Calculated properties

Formula; Space group; Method; Result
BNb5Si3; P6_3/mcm; r2SCAN meta-GGA; electrical resistivity due to phonon scattering at 300 K in the direction of highest conductivity (r²SCAN plus any spin-orbit coupling correction) 34.97 μΩ·cm
(51-2)-oriented CdCuGaS3 surface; Cm; r2SCAN meta-GGA; E_surf 0.50 J/m^2
BaGa4O7; C2/c; Boltzmann equation in r2SCAN; "Wigner coherence term as a fraction of the total lattice thermal conductivity at 300 K (r2SCAN, Boltzmann transport) 8.34 %; lattice thermal conductivity anisotropy ratio κ_max/κ_min at 300 K (BTE, r2SCAN) 1.67; minimum principal component of κph(300 K) from the BTE at the r²SCAN level 3.70 W m-1 K-1; mean fractional phonon linewidth at T = 300 K from r²SCAN Boltzmann transport calculations 1.88 %; directionally averaged lattice thermal conductivity κL at 300 K from the r2SCAN phonon BTE 4.62 W m-1 K-1"
Ge2STe; P2_1/m; r2SCAN+rVV10; "calculated density 5.10 g/cc; energy relative to the most stable decomposition products 75 meV/atom; cohesive energy of the solid 3.53 eV/atom"